First-principles data

lithium calcium silicate in I-42m, no. 121 | AFQMC on cohesion (with the RPA's size correction) | auxiliary-field QMC cohesive energy E<sub>coh</sub> 5.56 eV/atom | relative correlation contribution to the cohesive energy 30 %
Cs<sub>3</sub>InH<sub>6</sub> in R-3m, no. 166 | AFQMC on cohesion (with the RPA's size correction) | auxiliary-field QMC cohesive energy E<sub>coh</sub> 2.03 eV/atom | relative correlation contribution to the cohesive energy 34 %